Computed values

| Formula | Theory | Remark | Result |
|---|---|---|---|
| hexagonal BN (0001)/rhombohedral Bi2Se3 (0001) junction | r²SCAN+rVV10 | - | work of separation 0.29 J/m^2; shortest distance across the interface 3.49 Å; dipole-induced potential shift at the interface -0.23 eV |
| orthorhombic GeSe (001)/tetragonal Si3Ge (112) [diamond structure (110)] junction | r²SCAN+rVV10 | - | work of separation 1.26 J/m^2; shortest distance across the interface 2.34 Å; dipole-induced potential shift at the interface -0.61 eV |
| tetragonal ZnSnSb2 (110)/cubic La2Hf2O7 (110) junction | r²SCAN+rVV10 | - | work of separation 0.50 J/m^2; shortest distance across the interface 2.00 Å; dipole-induced potential shift at the interface 1.11 eV |
| Fm-3m CaS(100) on Fm-3m CaTe(100) | r²SCAN+rVV10 | - | work of separation 0.36 J/m^2; shortest distance across the interface 2.94 Å; dipole-induced potential shift at the interface -0.19 eV |
| Na (110) bonded to Zr-terminated ZrB2 (0001) | r²SCAN+rVV10 | - | work of separation 1.25 J/m^2; adhesion work (no more than twice the surface energy of the metal) 0.53 J/m^2; angle of contact 0 °; interface spacing 3.08 Å |
| P-4m2 AlInP2(112) [zincblende (110)] on P63mc ZnO(11-20) | r²SCAN+rVV10 | - | work of separation 1.29 J/m^2; shortest distance across the interface 1.67 Å; dipole-induced potential shift at the interface 0.15 eV |
| tetragonal Fe2B (101)/tetragonal Rb2HgO2 (001) junction | r²SCAN+rVV10 | this method failed a lab check: work of separation | work of separation 0.93 J/m^2 |
| tetragonal Cu2CdSiTe4 (110)/orthorhombic Si2CN4 (100) junction | r²SCAN+rVV10 | - | work of separation 0.45 J/m^2; shortest distance across the interface 1.91 Å; dipole-induced potential shift at the interface -0.13 eV |
| cubic Au (111)/orthorhombic GdAlO3 (110) junction | r²SCAN+rVV10 | this method failed a lab check: work of separation | work of separation 0.68 J/m^2 |
| cubic CuS2 (100)/hexagonal NbAu2 (11-20) junction | r²SCAN+rVV10 | - | work of separation 2.17 J/m^2; shortest distance across the interface 2.35 Å; ΔΦ (CuS2 relative to NbAu2) 0.16 eV |
| cubic LiTl (110)/tetragonal TaO2 (100) junction | r²SCAN+rVV10 | - | work of separation 0.95 J/m^2; shortest distance across the interface 1.78 Å; ΔΦ (LiTl relative to TaO2) -0.83 eV |
| Zn (0001) bonded to RuB2 (110) | r²SCAN+rVV10 | - | work of separation 1.99 J/m^2; adhesion work (no more than twice the surface energy of the metal) 1.15 J/m^2; angle of contact 0 °; interface spacing 1.89 Å |
| cubic GaSb (110)/tetragonal Mg2NF (001) junction | r²SCAN+rVV10 | - | work of separation 0.55 J/m^2; shortest distance across the interface 2.03 Å; dipole-induced potential shift at the interface 1.04 eV |
| rhombohedral Sb2Te3 (0001)/monoclinic BiVO4 (010) junction | r²SCAN+rVV10 | - | work of separation 0.32 J/m^2; shortest distance across the interface 3.12 Å; dipole-induced potential shift at the interface -0.49 eV |
| F-43m GaN(110) on Pnnm In4Te3(010) | r²SCAN+rVV10 | - | work of separation 0.65 J/m^2; shortest distance across the interface 2.24 Å; dipole-induced potential shift at the interface 0.53 eV |
| Pm-3m HoHg(110) on P63/mmc MnBi(10-10) | r²SCAN+rVV10 | - | work of separation 1.46 J/m^2; shortest distance across the interface 2.92 Å; ΔΦ (HoHg relative to MnBi) -0.57 eV |